First-principles data

crystal, symmetry, system, method, calculated lowest direct band-gap energy E_dir [eV]
C2Cl16Si6, P-1, at 4.5 GPa, GW (G₀W₀@r²SCAN), 7.033